Simulation summary

According to RPBE + harmonic transition-state theory on rescaled rev-vdW-DF2 geometries and vibrations, outward diffusion of O at the W(100) surface (1.2 O atoms/nm², from its most stable site 2.15 to 4.3 Å deep to that up to 2.15 Å deep) (remark: the same calculation in rev-vdW-DF2 missed its lab check) has a log10 of the rate constant in s⁻¹ (200 °C) of 12.0, a log10 of the rate constant in s⁻¹ (300 °C) of 12.1 and a log10 of the rate constant in s⁻¹ (400 °C) of 12.3.

According to HISS, extra O atom at an interstitial site near the amorphous HfO<sub>2</sub>/amorphous SiO<sub>2</sub> interface (host a-SiO<sub>2</sub>, depth from interface 1: 4.0 Å, bonded neighbors: 2 O at q = +2, 3 Hf at q = -2) (remark: one site in one model; the defect moves or rebonds away from this site; not converged with the cell's size; its depth differs with its charge; the same calculation in HSE06 missed its lab check) has a transition level above valence band of amorphous HfO2 (0/-2) of 2.12 eV.

At the r2SCAN ΔSCF on r2SCAN+rVV10 geometries level, a surface Zr atom (bonded to 6 O, and to N of the adsorbate; 0.8 Å below the adsorbate-free surface's top heavy atom) beside reacted Ta(NtBu)(NEt2)3 (split into C12H29N3Ta (on O and Zr) and C4H10N (on Zr)) on bare, unpassivated (-111) surface of the monoclinic polymorph of ZrO<sub>2</sub> (surface concentration Γ = 0.56 nm⁻²) (remark: its lab check passed, but had no case like this; its calibration, in a metal, may not carry over; other products may be lower; less sure for a transition metal in a compound) shows a core-level Zr 3d5/2 binding energy (from the vacuum level of the adsorbate-free surface, calibrated to one measured line) of 186.87 eV.

At the transition-state theory on r2SCAN+rVV10 level, the reaction O-H* + SiCl4 → O-SiCl3* + HCl (first ligand exchange) on a-InGaZnO<sub>4</sub> slab with a surface OH concentration of 6.9 per nm² (1.16 nm² surface cell) (remark: this method missed its lab check on barriers; a higher saddle may lie on the way; one patch of a glass that a learned potential made) shows a log10 of the rate constant of crossing the barrier in s⁻¹ (from the adsorbed state, 400 °C) of 7.3.

According to PBEsol, Ni5 cluster adsorbed on clean RuO<sub>2</sub>(110) (most stable 3D or vertical isomer) (remark: the slab's magnetism may be an artefact) has a shortest Ni-Ni distance within the cluster of 2.29 Å, a shortest distance to a surface O atom of 1.83 Å, a net Bader charge on the cluster of 1.49 e, a net Hirshfeld spin moment on the cluster of 3.4 μB and an adhesion energy against the free cluster frozen in this shape (positive if bound) of 9.08 eV.

According to HSE06 on r2SCAN geometries, a Ga atom (bonded to 4 O at 1.85 to 1.92 Å) in amorphous In-Ga-Zn oxide (In:Ga:Zn = 2:1:2) (defect-free, quenched sample 7) (remark: such values missed their lab check; a learned potential made the glass) has a quadrupole coupling C_Q of ⁷¹Ga of 9.5 MHz.

At the HSE06 level, a substitutional platinum impurity (Pt<sub>C</sub>) in cubic diamond (C) (charge -2, spin 1, about C3v symmetry, nucleus: C with 4 C at 1.54 to 1.56 Å, 2.98 Å from the atom with the most spin, mean of 3 alike) (remark: the ground state is unsure) shows an isotropic ¹³C hyperfine coupling a of 6.10 MHz, an axial ¹³C hyperfine coupling b (A∥ = a + 2b) of -0.48 MHz, a net spin on the atom (in its Voronoi cell) of 0.017 electrons, a net s spin on the atom (in its PAW sphere) of 0.002 electrons and a net p spin on the atom (in its PAW sphere) of 0.008 electrons.

At the r2SCAN level, an O atom (bonded to 1 In and 3 Zn; 2.95 Å from the defect) at interstitial H (charge -1; as H on metal; nearest metals In at 1.8 Å, In at 1.9 Å, Zn at 2.9 Å, Zn at 3.0 Å and Zn at 3.2 Å) in amorphous In-Zn mixed oxide with a molar In-to-Zn ratio of 1:1 (remark: not checked against measurements; a learned potential made the glass; usually not the lowest form at this charge; without the cell's charged background, about 0.2 eV higher per unit of positive charge; with the core hole its sign may differ) shows an initial-state O 1s binding-energy shift (relative to its element's mean in the defect-free film) of -0.33 eV and an initial-state O 1s binding-energy shift (relative to the same atom without the defect) of -0.24 eV.

At the r2SCAN level, a nitrogen interstitial (N<sub>i</sub>) in 3C-SiC (F-43m) (spin state with total moment 1 μB for defect charge +2 and 0 μB for defect charge +1) (remark: the spin is unsure; a lower electronic state was found; such barriers missed their lab check, and real ones can be far lower) shows a classical capture barrier from the configuration-coordinate curves (electron capture at charge +2) of 0.85 eV, a Marcus capture barrier (electron capture at charge +2) of 0.79 eV, a classical capture barrier from the configuration-coordinate curves (hole capture at charge +1) of 0.05 eV and a Marcus capture barrier (hole capture at charge +1) of 0.05 eV.

According to HSE06, substitutional B on the Si site with added H near the SiO<sub>2</sub>/Si(001) interface (located in Si, interface 1 at a distance of 7.8 Å) (remark: one site in one model; the passivant doesn't stay bonded at the defect) has a net spin moment (charge state -2) of 0.00 μB.

According to r2SCAN+rVV10, the band of the Si-N stretch of NH2 bonded to Si (mixed with the motion of the slab's own bonds; the lower in wavenumber of 2 such; one mode per cell) at the reacting site after the step Ru(dmbd)(CO)3 → Ru(dmbd)(CO)2* + CO (dmbd = 2,3-dimethylbutadiene) on β-Si<sub>3</sub>N<sub>4</sub>(0001) with NH<sub>2</sub> and NH coverages of 6.0 and 6.0 nm⁻² (1.5 nm² supercell) (remark: the product may have lower forms) has a mean length of the stretching bonds of 1.747 Å, a Cartesian force constant between the bond's two atoms (along the bond) of 18.0 eV/Å² and a share of the named motion in the band of 79 %.

At the HSE06 on r2SCAN geometries level, an O atom (bonded to 3 In and 1 Ga; 2.77 Å from the defect) at an O vacancy holding one H (charge -1; as H on metal; the missing O was bonded to 4 In; nearest metals In at 2.0 Å, In at 2.5 Å, In at 2.5 Å, Ga at 2.7 Å and In at 3.2 Å) in a-In–Ga–Zn–O with cation ratio In:Ga:Zn = 10:1:1 (remark: such values missed their lab check; a learned potential made the glass; it may ionize in a larger cell; metals trap two of the electrons, and in HSE06 such forms are almost never as stable as charge +1; includes a lasting rearrangement of the glass) shows a quadrupole coupling C_Q of ¹⁷O of 5.06 MHz.

At the HSE06 level, polar orthorhombic (Pca2_1) Hf<sub>0.5</sub>Zr<sub>0.5</sub>O<sub>2</sub>, La on 6.25% of cation sites, Y on 6.25% of cation sites, compensating O vacancies on 3.12% of O sites (fully relaxed, one Hf<sub>14</sub>Zr<sub>14</sub>La<sub>2</sub>Y<sub>2</sub>O<sub>62</sub> special quasirandom structure (SQS), single-domain, x_1 along the long axis and x_3 along P, with P referenced to fluorite) (remark: not checked against measurements) shows an elastic constant C44 of 76 GPa, an elastic constant C55 of 58 GPa and an elastic constant C66 of 94 GPa.

At the r2SCAN+rVV10 level, magnesium-doped Hf<sub>0.5</sub>Zr<sub>0.5</sub>O<sub>2</sub>, antipolar orthorhombic phase (Pbca), 6.25% of cation sites doped, 3.12% of oxygen sites vacant as compensation (in-plane cell vectors of the polar phase's (001) plane scaled by 0% biaxial strain, own orientation of lowest energy, one special quasi-random Hf<sub>15</sub>Zr<sub>15</sub>Mg<sub>2</sub>O<sub>62</sub> cell) shows an effective coordination number of O of 3.4 and a mean bond length of O of 2.138 Å.

At the r2SCAN-D4//ωB97X-D3(BJ) level, gaseous NiH(iPr-amd) (name: (N,N'-diisopropylacetamidinato)hydridonickel) (remark: not checked against measurements) shows a vertical ionization energy of 7.35 eV, a vertical electron affinity of 0.80 eV, an adiabatic electron affinity of 0.97 eV and an anion vertical detachment energy of 1.26 eV.

At the DD-r2SCAN level, tantalum on the aluminum site (Ta<sub>Al</sub>) in alpha-Al<sub>2</sub>O<sub>3</sub> (spin state with total moment 3 μB for defect charge -1 and 2 μB for defect charge -2) (remark: one vibration describes it poorly; such values missed their lab check) shows a Huang Rhys factor (charge -1, from the geometry of charge -2) of 50, an effective phonon energy (charge -1, along the -1/-2 configuration coordinate) of 45 meV, an effective phonon energy (charge -2, along the -1/-2 configuration coordinate) of 51 meV and an emission width at 0 K (hole capture at charge -2) of 0.60 eV.